Computed values

When In for Si in plane 4 (site 4, with 4 Si as neighbours) at a contact of amorphous Ti0.50Si0.50 on Si, sample 3 is calculated with r2SCAN (VASP, relaxed, k points: 4, spin orbit: False), the segregation energy E_seg from the bulk is -0.878 eV, the ΦBn shift is 0.554 eV and the ΔV on dopant incorporation is 8.72 Å3.

When substitutional C on Si site 3 (1 Ni and 3 Si neighbors) in layer 1 of the a-Ni0.50Si0.50/Si interface (sample 3) is calculated with r2SCAN (VASP, relaxed), the segregation energy E_seg from the bulk is 0.476 eV, the ΦBn shift is -0.0115 eV and the ΔV on dopant incorporation is -14.8 Å3.

When an atom of nitrogen migrating across linkage 21 (Si²⁺-O-Si⁴⁺, bond angle of 150 degrees) in model B of the interface between Si(001) and SiO2 is calculated with PET-MAD (a learned potential), the energy change ΔE of the diffusion jump is -0.140 eV and the Em is 0.145 eV.

When adsorbed oxygen on a single-layer Zn skin on Os(0001) is calculated with the mean of r2SCAN and BEEF-vdW, the adsorption energy of atomic oxygen at 1/4 monolayer coverage is -1.93 eV, the incremental adsorption energy of O from 1/4 to 1/2 ML coverage is -1.47 eV, the ΔE_ads(O, 1/2 → 1 ML) is 0.48 eV, the adsorbate-induced work function change at 1/4 ML is 0.70 eV, the O–surface stretching frequency at 1/4 ML is 402 cm-1 and the ΔE for exchanging the top two layers in the presence of oxygen is 0.84 eV/atom.

When C substituting for Si on the film side of the interface between Si and amorphous Ti0.50Si0.50 (sample 7, site 5, coordinated by 6 Ti and 2 Si) is calculated with PET-MAD (a learned potential, unrelaxed), the segregation energy E_seg from the bulk is 0.483 eV.

When a Σ5(210) cobalt grain boundary with hydrogen segregated to interstitial site 3 and phosphorus to the compressed substitutional site is calculated with PET-OMATPES (a learned potential), the segregation energy per defect is -1.01 eV, the interfacial energy of the grain boundary is -0.839 J/m2 and the grain-boundary free volume is 0.809 Å.

When an elementary Sb diffusion step along Si⁰→Si²⁺→O at a thick interface of SiO2 with (001)-oriented silicon (model C, entry 30, 2.33 Å Si–Si bond, 141° Si–O–Si angle) is calculated with HSE06, the formation energy with respect to the atom in crystalline silicon is 3.44 eV, the energy change ΔE of the diffusion jump is -0.0735 eV and the Em is 1.48 eV.

We ran OrbMol (a learned potential, on PBE0 structures) on the insertion of GeH2 into H3C-SiH3 and found that its E(TS) − E(separated reactants) for insertion is 65.04 kJ mol⁻¹, its energy of reaction is -149.70 kJ mol⁻¹ and its singlet-to-triplet excitation energy of the inserting species is 78.11 kJ mol⁻¹.

When the Cu Σ27(115) GB with S segregated to the small-volume substitutional site is calculated with PET-MAD (a learned potential), the segregation energy per defect is -0.0883 eV, the interfacial energy of the grain boundary is 0.692 J/m2 and the grain-boundary free volume is 1.32 Å.

When O2 on Pt(111) capped with one atomic layer of Pd at 1/2 ML O coverage is calculated with PET-MAD (a learned potential), the dissociation barrier of O2 is 0.00 eV and the dissociative adsorption energy of O2 is -1.42 eV.

When a Σ5 twist (100) grain boundary in Mo, second form, with its tight atom taken out is calculated with LDA (SIESTA, on a learned potential's structure, basis: double-ζ polarised, transmission mesh ang: 130), the RA is 0.9107 fΩ m².

We ran PET-MAD (a learned potential) on a Σ5(310) grain boundary in W with Cl in hole 2 and found that its segregation energy per defect is -3.29 eV, its interfacial energy of the grain boundary is -1.17 J/m2 and its grain-boundary free volume is 1.40 Å.

We ran a tunnelling model on HSE06 + spin-orbit coupling on S substituting for Si on the film side of the interface between Si and amorphous Ti0.33Si0.67 (sample 1, site 12, coordinated by 4 Ti and 4 Si) and found that its log₁₀ of contact resistivity ρc in Ω-cm² is -8.82.

We ran MP2 (Psi4) on the formation of H3Ge–SiBrI–NH2 from SiBrI and H3Ge–NH2 by insertion and found that its E_bind of the complex is 111.78 kJ mol⁻¹, its E(TS) − E(separated reactants) for insertion is -27.23 kJ mol⁻¹ and its energy of reaction is -232.75 kJ mol⁻¹.

When the (10-12) ruthenium grain boundary is calculated with r2SCAN (CP2K, on a learned potential's structure), the RA is 0.5493 fΩ m².

When Sn for Ge in plane 3 (site 4, with 4 Si as neighbours) at a contact of amorphous Ni0.50(Si,Ge)0.50 on Si0.5Ge0.5, sample 2 is calculated with HSE06 + spin-orbit coupling, the segregation energy E_seg from the bulk is -0.103 eV and the ΦBn shift is 0.00553 eV.